{"formula": "amorphous In-Zn oxide (In:Zn = 1:2)", "case": "Zn atom (bonded to 4 O at 1.95 to 2.09 Å), defect-free, quenched sample 3", "xc": "LAK on r2SCAN geometries", "remark": "such values missed their lab check; a learned potential made the glass", "⁶⁷Zn quadrupolar coupling constant C_Q [MHz]": 22.6}
{"formula": "amorphous gallium-zinc oxide (1:1 Ga:Zn)", "case": "Zn atom (bonded to 4 O; 3.79 Å from the defect) at interstitial H (charge +1; as a hydroxyl; nearest metals Ga at 2.4 Å, Zn at 2.4 Å, Ga at 2.7 Å, Ga at 2.7 Å and Zn at 2.9 Å)", "xc": "HSE06 on r2SCAN geometries", "remark": "such values missed their lab check; a learned potential made the glass; includes a lasting rearrangement of the glass", "⁶⁷Zn quadrupolar coupling constant C_Q [MHz]": 22.1}
{"formula": "amorphous indium-zinc oxide (1:3 In:Zn)", "case": "Zn atom (bonded to 4 O; to 5 O without the defect; 3.82 Å from the defect) at an O vacancy (charge 0; the missing O was bonded to 4 Zn; nearest metals Zn at 1.2 Å, Zn at 1.5 Å, Zn at 2.6 Å, Zn at 3.0 Å and Zn at 3.0 Å)", "xc": "LAK on r2SCAN geometries", "remark": "such values missed their lab check; a learned potential made the glass; it may ionize in a larger cell; includes a lasting rearrangement of the glass", "⁶⁷Zn quadrupolar coupling constant C_Q [MHz]": -23.0}
{"formula": "amorphous gallium-zinc oxide (1:5 Ga:Zn)", "case": "Zn atom (bonded to 4 O; 2.30 Å from the defect) at interstitial H (charge +1; as a hydroxyl; nearest metals Zn at 2.3 Å, Zn at 2.3 Å, Zn at 2.5 Å, Zn at 2.6 Å and Zn at 2.6 Å)", "xc": "DFT (r2SCAN)", "remark": "such values missed their lab check; a learned potential made the glass", "⁶⁷Zn quadrupolar coupling constant C_Q [MHz]": 27.7, "η_Q": 0.32}
{"formula": "amorphous In-Zn oxide (In:Zn = 1:5)", "case": "Zn atom (bonded to 4 O; 2.44 Å from the defect) at interstitial H (charge -1; as a hydroxyl; nearest metals Zn at 2.4 Å, Zn at 2.4 Å, In at 2.6 Å, Zn at 2.7 Å and In at 2.9 Å)", "xc": "LAK on r2SCAN geometries", "remark": "such values missed their lab check; a learned potential made the glass; it may ionize in a larger cell; metals trap two of the electrons, and in HSE06 such forms are almost never as stable as charge +1; the sign means little, as η is near 1", "⁶⁷Zn quadrupolar coupling constant C_Q [MHz]": -18.7}
{"formula": "amorphous In-Ga-Zn oxide (In:Ga:Zn = 1:1:2)", "case": "Zn atom (bonded to 3 O and 1 H; to 4 O without the defect; 1.96 Å from the defect) at an O vacancy holding two H (charge +2; as one H on metal and a hydroxyl; the missing O was bonded to 1 Ga and 2 Zn; nearest metals Ga at 1.9 Å, Zn at 2.0 Å, Zn at 2.5 Å, Ga at 3.3 Å and Zn at 3.4 Å)", "xc": "DFT (r2SCAN)", "remark": "such values missed their lab check; a learned potential made the glass", "⁶⁷Zn quadrupolar coupling constant C_Q [MHz]": 35.0, "η_Q": 0.54}
{"formula": "amorphous gallium-zinc oxide (1:2 Ga:Zn)", "case": "Zn atom (bonded to 4 O; 3.21 Å from the defect) at an O vacancy holding one H (charge -1; as H on metal; the missing O was bonded to 1 Ga and 3 Zn; nearest metals Zn at 1.8 Å, Zn at 1.9 Å, Zn at 1.9 Å, Ga at 2.3 Å and Zn at 3.2 Å)", "xc": "HSE06 on r2SCAN geometries", "remark": "such values missed their lab check; a learned potential made the glass; metals trap two of the electrons, and in HSE06 such forms are almost never as stable as charge +1", "⁶⁷Zn quadrupolar coupling constant C_Q [MHz]": -31.6}
{"formula": "amorphous phase of In-Ga-Zn-O with 2:1:3 cation stoichiometry", "case": "Zn atom (bonded to 3 O; to 4 O without the defect; 1.48 Å from the defect) at an O vacancy (charge 0; the missing O was bonded to 1 Ga and 2 Zn; nearest metals Ga at 1.4 Å, Zn at 1.5 Å, Zn at 2.1 Å, Zn at 3.1 Å and In at 3.5 Å)", "xc": "DFT (r2SCAN)", "remark": "such values missed their lab check; a learned potential made the glass; the sign means little, as η is near 1", "⁶⁷Zn quadrupolar coupling constant C_Q [MHz]": -17.6, "η_Q": 0.94}